Computed values

mBEEF gives Ti₆Nb₃FeIr₂ (Cmmm) a net magnetization of 0.0 μB/atom.
PBEsol predicts that ordered V₃Te₀.₅Se₀.₅ (P3) (at 3 GPa) has an electronic density of states near the Fermi level (within about 0.4 eV) of 0.616 states/eV per atom.